r2SCAN meta-GGA run on Ca3Ni8Au (R3m), Mössbauer signal from 197Au nuclei finished: quadrupole splitting (Au) = -0.04 mm/s, field gradient Vzz (Au) = -0.39 ×10²¹ V/m², field gradient's asymmetry (Au) = 0.00
r2SCAN+rVV10 run on SrAuNpTe3 (Cmcm), 197Au Mössbauer spectrum finished: quadrupole splitting (Au) = -0.83 mm/s, field gradient Vzz (Au) = -6.86 ×10²¹ V/m², field gradient's asymmetry (Au) = 0.94
r2SCAN meta-GGA run on Pd3AuSb (C2/c), Mössbauer signal from 197Au nuclei finished: quadrupole splitting (Au) = 0.47 mm/s, field gradient Vzz (Au) = 4.37 ×10²¹ V/m², field gradient's asymmetry (Au) = 0.20
r2SCAN meta-GGA run on Sc8IrGa2 (C2/m), Mössbauer signal from 193Ir nuclei finished: quadrupole splitting (Ir) = 2.65 mm/s, field gradient Vzz (Ir) = 15.5 ×10²¹ V/m², field gradient's asymmetry (Ir) = 0.83
r2SCAN meta-GGA run on YMg5Ir2 (Immm), Mössbauer signal from 193Ir nuclei finished: quadrupole splitting (Ir) = -1.06 mm/s, field gradient Vzz (Ir) = -6.88 ×10²¹ V/m², field gradient's asymmetry (Ir) = 0.06
r2SCAN meta-GGA run on Y4Mg3Ir (P4/mmm), Mössbauer signal from 193Ir nuclei finished: quadrupole splitting (Ir) = -1.15 mm/s, field gradient Vzz (Ir) = -7.46 ×10²¹ V/m², field gradient's asymmetry (Ir) = 0.00
r2SCAN+rVV10 run on NaAuPo (Pnma), Mössbauer signal from 197Au nuclei finished: quadrupole splitting (Au) = -3.85 mm/s, field gradient Vzz (Au) = -35.1 ×10²¹ V/m², field gradient's asymmetry (Au) = 0.46
r2SCAN meta-GGA run on Ni4Rh3Ir (C2/m), Mössbauer signal from 193Ir nuclei finished: quadrupole splitting (Ir) = 0.07 mm/s, field gradient Vzz (Ir) = 0.46 ×10²¹ V/m², field gradient's asymmetry (Ir) = 0.57